Relaxed structures from a DFT study of interstitial Ir in Al2O3 (R-3c)

They can include metastable forms and reference structures, such as a clean host or a free molecule. Learned potentials proposed many of the starting structures, and made any amorphous part.

A periodic cell (Al76IrO114, charge +1), relaxed in r2SCAN:
191
Lattice="4.7594 10.9914 -4.332 7.1392 -9.6175 -4.332 -11.8986 -1.3739 -4.332" pbc="T T T"
O 1.652 0.103 -11.907
O -0.706 -1.559 -11.8
O -0.883 1.432 -11.799
Al 0.023 -0.025 -11.041
Al -0.002 -2.756 -10.551
Al 2.381 1.382 -10.578
Al -2.375 1.368 -10.454
O 3.102 -2.828 -9.761
O 5.47 1.255 -9.751
O -3.834 4.119 -9.771
O 0.927 4.12 -9.757
O -1.644 5.379 -9.769
O -1.656 -5.39 -9.736
O -3.842 -4.131 -9.737
O 0.907 -4.111 -9.737
O -1.658 -2.876 -9.716
O -4.038 -1.268 -9.735
O 0.736 -1.262 -9.714
O 5.493 -1.253 -9.747
O -1.451 -0.01 -9.702
O 3.298 0.007 -9.748
O -4.042 1.264 -9.729
O 0.743 1.259 -9.73
O -1.651 2.87 -9.725
O 3.116 2.863 -9.741
Al -4.772 -5.497 -8.912
Al -0.013 -5.483 -8.9
Al -2.39 -1.395 -8.888
Al 2.388 -1.359 -8.895
Al 7.145 -1.383 -8.893
Al -4.774 2.761 -8.929
Al 0.019 2.757 -8.911
Al 4.765 2.75 -8.91
Al -2.373 6.864 -8.924
Al -4.695 -8.248 -8.391
Al -2.395 -4.123 -8.407
Al 2.352 -4.084 -8.436
Al -4.786 -0.002 -8.424
Al 0.014 -0.009 -8.406
Al 4.764 0.008 -8.422
Al -2.372 4.14 -8.435
Al 2.39 4.117 -8.42
Al -4.756 8.23 -8.424
Al 9.559 -0.057 -8.34
O -0.922 -9.614 -7.583
O -3.081 -8.352 -7.564
O -5.497 -6.781 -7.612
O -0.727 -6.756 -7.577
O -3.309 -5.507 -7.58
O 1.41 -5.451 -7.587
O -5.491 -4.245 -7.591
O -0.756 -4.221 -7.562
O 4.03 -4.104 -7.618
O -3.117 -2.634 -7.57
O 1.636 -2.616 -7.569
O 6.421 -2.628 -7.581
O -5.688 -1.375 -7.585
O -0.936 -1.359 -7.551
O 8.604 -1.396 -7.552
O 3.832 -1.338 -7.577
O -3.128 -0.116 -7.598
O 1.65 -0.101 -7.563
O 6.419 -0.11 -7.584
O -5.511 1.495 -7.602
O -0.719 1.497 -7.598
O 4.038 1.492 -7.581
O 1.464 2.75 -7.578
O 6.244 2.743 -7.609
O -3.315 2.758 -7.622
O -5.499 4.019 -7.61
O -0.715 4.026 -7.599
O 4.045 4.008 -7.591
O 8.789 3.99 -7.581
O -7.867 5.579 -7.571
O -3.101 5.618 -7.604
O 1.657 5.586 -7.578
O -5.672 6.859 -7.583
O -0.922 6.871 -7.597
O -3.115 8.128 -7.588
O 8.805 1.456 -7.492
Al -2.382 1.372 -6.892
Al 2.327 -6.833 -6.806
Al -4.757 5.514 -6.765
Al 0.001 5.508 -6.753
Al -7.137 -6.868 -6.75
Al -2.369 -6.863 -6.731
Al -4.768 -2.754 -6.748
Al 9.527 -2.766 -6.721
Al -0.016 -2.739 -6.727
Al 4.764 -2.688 -6.744
Al -7.147 1.365 -6.75
Al 2.385 1.376 -6.733
Al 7.127 1.366 -6.727
Al 4.771 5.49 -6.746
Al -2.422 9.607 -6.744
Al 2.315 -9.728 -6.27
Al -4.751 -5.496 -6.263
Al -0.012 -5.478 -6.255
Al 4.721 -5.423 -6.342
Al -7.145 -1.384 -6.266
Al 4.753 2.746 -6.264
Al -9.495 2.752 -6.253
Al -4.811 2.794 -6.309
Al 0.019 2.768 -6.274
Al -2.385 6.903 -6.279
Al 7.141 6.865 -6.265
Al -2.391 -1.356 -6.236
Al 2.363 -1.367 -6.246
Al 7.15 -1.379 -6.246
Al 2.386 6.821 -6.248
O 3.099 -8.227 -5.474
O 5.657 -6.901 -5.501
O -3.923 1.384 -5.501
O -1.678 2.764 -5.512
O -4.058 4.301 -5.506
O 0.938 -6.875 -5.436
O -1.649 -5.606 -5.411
O 3.112 -5.629 -5.44
O 7.868 -5.612 -5.416
O -8.77 -4.026 -5.43
O -4.03 -4.015 -5.42
O 0.723 -4.003 -5.411
O 5.482 -4.009 -5.433
O -6.218 -2.756 -5.43
O -1.471 -2.728 -5.389
O 3.296 -2.739 -5.414
O -8.781 -1.496 -5.409
O -4.05 -1.487 -5.424
O 0.708 -1.474 -5.399
O 5.49 -1.481 -5.42
O -6.429 0.109 -5.43
O 3.103 0.112 -5.411
O -1.694 0.199 -5.424
O -8.596 1.373 -5.413
O 0.907 1.381 -5.408
O 5.677 1.373 -5.425
O 3.107 2.63 -5.419
O -6.422 2.651 -5.419
O 0.726 4.237 -5.409
O 5.488 4.225 -5.436
O 3.306 5.47 -5.415
O -1.443 5.554 -5.443
O 5.492 6.743 -5.421
O 0.74 6.754 -5.408
O 3.12 8.308 -5.398
O 0.961 9.601 -5.381
Al -2.383 -4.127 -4.569
Al 2.38 -4.12 -4.583
Al -9.494 -0.013 -4.564
Al -4.807 -0.021 -4.6
Al -0.026 0.005 -4.562
Al 4.753 -0.003 -4.577
Al 2.383 4.107 -4.573
Al -2.421 4.285 -4.644
Al 4.777 8.212 -4.544
Al -2.544 1.675 -4.433
Al 4.835 -8.321 -4.284
Al 2.381 -6.856 -4.107
Al -4.768 -2.763 -4.103
Al 0.004 -2.751 -4.077
Al 4.757 -2.755 -4.099
Al -7.148 1.383 -4.1
Al 2.377 1.351 -4.085
Al 0.016 5.506 -4.092
Al 4.748 5.485 -4.099
O -3.313 3.18 -3.467
O 1.657 -5.39 -3.266
O 3.84 -4.136 -3.271
O 1.657 -2.872 -3.25
O -5.548 -1.297 -3.261
O 4.041 -1.272 -3.255
O -3.401 -0.238 -3.269
O -5.481 1.249 -3.279
O 4.028 1.255 -3.254
O -0.939 4.131 -3.269
O -0.919 -4.132 -3.246
O -3.122 -2.916 -3.243
O -0.728 -1.27 -3.207
O 1.489 -0.032 -3.23
O -0.553 1.259 -3.245
O 1.678 2.86 -3.249
O 3.84 4.116 -3.25
O 1.653 5.374 -3.239
Al -2.37 -1.5 -2.385
Al 2.404 -1.399 -2.411
Al 0.066 2.801 -2.412
Ir -2.322 1.149 -2.307
Al 0.066 -0.049 -1.84
O 0.964 -1.425 -1.064
O 0.748 1.497 -1.045
O -1.387 -0.22 -0.668
